Computed values

With rVV10, we obtain for Zr4IrRhCo2 (Amm2) a D(E) averaged from about 0.4 eV below to about 0.4 eV above E_F of 0.652 states/eV per atom.
With HSE12s+SOC, we obtain for IrMg2Si2 (100) (P4/mbm) (9.3 Å thin film) a calculated bandgap energy of 0.00 eV.
Calculations on a ruthenium-for-tantalum substitution (Ru_Ta) in O5Ta2 (Cmmm) (1 out of 8) with r2SCAN+rVV10 (remark: doubtful: differences from other cells or methods may come from unequal k-meshes, smearings or other settings) yield a maximum local spin moment of 1.629 μ_B.
With r2SCAN+D4, we obtain for As2In6N3P (P31m) a volume per atom of 20.9 A^3/atom.
Calculations on WVO4 (P-421m) with MACE-MPA-0 (machine-learned potential) (remark: doubtful: it relaxed to a cell whose proportions differ from the given one's by over 8%) yield a volume per atom of 11.5 A^3/atom.
Calculations on Al2Cu2NiPtTa2 (P-4m2) with LDA yield a D(E) averaged from about 0.4 eV below to about 0.4 eV above E_F of 0.485 states/eV per atom.
With PBEsol, we obtain for Hf2PbPt (P4/mmm) a polycrystalline shear wave velocity of 1.474 km/s and a θ_D^el of 184.2 K.
With PET-OMAD-S (machine-learned potential), we obtain for a neutral niobium-on-tungsten antisite (Nb_W) (site 2 of 3) in NbW7 (R-3m) (32-atom cell, Nb-rich growth conditions) a formation energy of -0.16 eV.
With r2SCAN, we obtain for a silicon-for-antimony substitution (Si_Sb) in SbY2 (I4/mmm) (1 out of 10) a D(E) averaged from about 0.4 eV below to about 0.4 eV above E_F of 1.006 states/eV per atom.
With r2SCAN, we obtain for a neutral missing gold atom (Va_Au) (site 2 of 2) in Au3Pt12V (P4/mmm) (32-atom host supercell) an average nearest-neighbor outward relaxation at the defect site of -0.066 angstrom and a maximum change in position of a host atom of 0.113 angstrom.
Calculations on LiNa7O8 (C2/m) with PBEsol (remark: doubtful) yield an orientationally averaged effective hole mass (harmonic average) of 2.159 m0.
Calculations on delafossite YCuO2 (R-3m) with DD-RSH-CAM yield a calculated max. energy gap near E_F of 4.969 eV and a calculated electronic gap between occupied and empty levels of 4.969 eV. When YCuO2 (phase not stated) is measured, the optical gap is 3.5 eV.
Calculations on Ag4Sc5Si (P4/mmm) with r2SCAN yield a D(E) averaged from about 0.4 eV below to about 0.4 eV above E_F of 0.872 states/eV per atom.
Calculations on IrPtGe2Si2 (C2/m) with LDA yield a D(E) averaged from about 0.4 eV below to about 0.4 eV above E_F of 0.250 states/eV per atom.
Calculations on a neutral Te vacancy in MgPd5Te (P4/mmm) (28-atom cell, from the pure elements) with PET-MAD-S 1.6 (machine-learned potential) yield a formation energy of 3.28 eV.
With HISS+SOC, we obtain for Cl3CsGa (P-1) a calculated smallest valence-to-conduction band gap at the same k-point of 5.550 eV.